Simulation summary

Q: What does r2SCAN+rVV10 give for the reaction Si-O + HF → Si-F + H-O of one molecule with one Si-O bond in regular-density glassy SiO$_2$ (structure created by bond switching) (pre-reaction complex at a representative 1.62 Å Si–O bond, attacked Si coordinated by 4 O, leaving O by 2 Si at 157° to that bond) (remark: the glass is a bond-switching model)?
A: The distance of the departing oxygen atom from the attacked silicon atom is 1.62 Å, the d(Si–F) between the attacked atom and the F from the molecule is 3.54 Å, the distance of the transferred hydrogen atom from the molecule's fluorine atom is 0.95 Å and the d(O_leaving–H_transferred) is 3.28 Å.

Q: What does r2SCAN ΔSCF give for an O atom (neighbours Ga at 1.89 Å (which has 4 O), Zn at 1.96 Å (5 O), In at 2.14 Å (4 O), Zn at 2.16 Å (5 O); 2.71 Å from the defect) at interstitial H (charge -1; as H on metal; nearest metals Zn at 1.8 Å, In at 2.0 Å, Ga at 2.8 Å, Ga at 3.1 Å and In at 3.2 Å) in InGaZnO$_4$ in the amorphous phase (remark: not checked against measurements; a learned potential made the glass; usually not the lowest form at this charge; without the cell's charged background, about 0.2 eV higher per unit of positive charge)?
A: The E$_B$(O 1s) − ⟨E$_B$(O 1s, defect-free film)⟩ is 0.04 eV.